crystal & symmetry & system & theory & remark & F binding energy (one added atom) [eV] & ΔV on adding one F atom [Å³] & change in total magnetic moment of the cell on adding one F atom [μ_B] \\
\hline
Zr$_{4}$N$_{5}$ & C2/m & F$_\text{i}$ center & r2SCAN & - & 3.62 & 3.9 & 0.00 \\
NdPdP & P6$_{3}$/mmc & F$_\text{i}$ center & r2SCAN & 4f moments left out & 3.60 & 7.7 & 0.00 \\